{"formula": "BaSrMgB2S6", "sg": "Cm", "xc": "optB88-vdW", "remark": "doubtful: it includes the strain energy of another functional's geometry", "mixing energy relative to Ba2MgB2S6 and Sr2MgB2S6 in the C2/m structure [meV per atom]": 2.452}